compound & symmetry & case & method & result \\
\hline
monoclinic SrWN$_3$ & No. 15 & - & G₀W₀@r2SCAN (with r2SCAN's spin-orbit coupling added) & computed least direct gap by G0W0 with spin-orbit coupling 2.57 eV; computed excess of the least direct gap over the band gap by G0W0 with spin-orbit coupling 0.15 eV \\
monoclinic TlSr$_8$Cu$_{15}$O$_{16}$ & No. 5 & no spin & HSE06 & energy of formation -1.4 eV per atom \\
orthorhombic YMnGe & No. 62 & - & r2SCAN & energy of formation -0.7 eV per atom \\
orthorhombic Ca$_2$Pt$_3$Sn$_5$(103) surface & No. 62 & - & r2SCAN & work function 3.9 eV \\
hexagonal Ba$_3$Sn$_{13}$O$_{16}$ & No. 174 & no spin & r2SCANh & energy of formation -1.7 eV per atom \\
trigonal CaBi$_2$O$_6$ & No. 162 & - & r2SCAN & volume 15 Å³ per atom \\
orthorhombic LuMg$_4$Ga$_2$ & No. 65 & N interstitial defect & r2SCAN & binding energy of one added N atom 1.48 eV; volume that one added N atom takes up 3.1 Å³; change of the cell's net moment with one N atom added 0.00 μB \\
monoclinic LiBi$_3$S$_5$ & No. 12 & - & HSE06 & computed least direct gap 1.75 eV; computed band gap with spin-orbit coupling 0.98 eV \\